Calculated properties

Crystal  Symmetry  Case  Method  Remark  Result
barium bismuth oxide BaBi2O6  P-31m  Sn atom occupying a Bi lattice site (Sn_Bi)  HSE  -  transition level above valence band (0/-1) 1.18 eV; transition level below conduction band (0/-1) 1.64 eV
antiperovskite Sr3SnO  Pm-3m  pair of Sn_Sr and Sr_Sn antisite defects, charge: 0  r²SCAN+rVV10  ends as another defect, in which an exchanged atom lies far from the site that it was given  energy to exchange two nearby atoms 6.73 eV
ordered In0.25Ga1.75O3  P-1  Ga self-interstitial (Ga_i), at the defect's most favorable μ limit  r²SCAN with HSE06 band edges  further charges may be stable  formation energy with Fermi level at valence band top (charge +3) -5.66 eV; formation energy with Fermi level at valence band top (charge +2) -1.89 eV; formation energy with Fermi level at valence band top (charge +1) 1.43 eV
intermetallic LaSn  Cmcm  (001) slab, LaSn termination above LaSn  r²SCAN  -  tensile surface stress averaged over directions 1.6 N/m
BaMg2Ge2  I4/mmm  neutral Mg vacancy, Mg-rich  r²SCAN  -  unrelaxed formation energy 1.54 eV
iron aluminum silicide Fe3Al2Si3  P-1  vacancy on the Al sublattice (V_Al), Wyckoff position 2i (0.41, 0.67, 0.05), at the chemical potential limit that most favours the defect  r²SCAN with HSE06 band edges  -  formation energy with Fermi level at valence band top (charge 0) 3.03 eV; formation energy with Fermi level at valence band top (charge -1) 3.03 eV; formation energy with Fermi level at valence band top (charge -2) 3.05 eV; formation energy with Fermi level at valence band top (charge -3) 3.09 eV
AgAlSeS  Cc  (11-1) slab, Ag termination above S, from the bulk band edges  HSE  -  electron affinity 3.59 eV
χ-WCo3  -  dilute Pd dopant  r²SCAN  it replaces Co  heat of solution at saturation 0.40 eV; change of volume 5.3 Å³ per solute atom